Calculated properties

crystal & symmetry & system & method & result \\
\hline
VTiO$_4$ & Pmn2$_1$, orthorhombic & - & GGA-PBEsol & unit cell dimension a 2.876 Å; length of lattice vector b 9.171 Å; c-axis length 4.568 Å; crystal density 4.487 g/cm^3; mean nearest-neighbour distance 1.902 Å \\
HfZr3O8 & P-4m2 & -1% uniaxial strain along [110] & GGA-PBEsol & unit cell dimension a 3.566 Å; c-axis length 10.36 Å; crystal density 7.314 g/cm^3; mean nearest-neighbour distance 2.068 Å; shortest O nearest-neighbour distance 2.064 Å; maximum first-shell O–neighbour separation r$_{max}$ 2.070 Å \\